| crystal | functional | C-L bond length in the reactant (L = leaving ligand, bound through Cl) [Å] | total Wiberg-Mayer bond order to the leaving ligand | k_rel (relaxed force constant) of the bond undergoing dissociation [N/m] | q_Bader(leaving ligand) in the reactant [e] | electronic bond dissociation energy without fragment relaxation [kJ mol⁻¹] |
|---|---|---|---|---|---|---|
| gas-phase reaction CF2Cl2 → CF2Cl + Cl | PBE0-D3(BJ) | 1.758 | 1.00 | 296 | -0.14 | 348 |